Simulation summary

According to hybrid DFT (HSE06), a neutral Sr vacancy in Sr2IrN2 (I4/mmm) (25-atom cell, chemical potentials of the pure elements) (remark: doubtful: it includes the strain energy of another functional's geometry) has a formation energy of 2.33 eV.

According to PET-OMat-S (machine-learned potential), a neutral Au-on-Nb antisite in TiNbAu (P4/nmm) (24-atom cell, from the pure elements) has a formation energy of -0.30 eV.

According to DFT (PBEsol), a neutral F vacancy in CsHF (C2/m) (24-atom cell, chemical potentials of the pure elements) has a formation energy of 5.84 eV.

At the SCAN+rVV10 level, a neutral Mn interstitial in SrB2MnO6 (R-3) (40-atom cell, from the pure elements) (remark: doubtful: it includes the strain energy of another functional's geometry) shows a formation energy of 1.45 eV.

At the DFT (r2SCAN) level, a neutral Rb vacancy in RbK3Na2As2 (P3m1) (32-atom cell, from the pure elements) shows a formation energy of 1.13 eV.

At the DFT-LDA level, a neutral W vacancy (site 2 of 3) in W3MoSSe7 (Pm) (24-atom cell, chemical potentials of the pure elements) (remark: doubtful: it includes the strain energy of another functional's geometry) shows a formation energy of 4.90 eV.

According to hybrid DFT (HSE06), a neutral Au vacancy (next to 1 In and 8 Mg) in Mg3Au2In (Pmc21) (24-atom cell, from the pure elements) (remark: doubtful: it includes the strain energy of another functional's geometry) has a formation energy of 1.65 eV.

According to DFT (r2SCAN), a neutral O interstitial in CaGa2As2O7 (R32) (36-atom cell, chemical potentials of the pure elements) has a formation energy of -1.13 eV.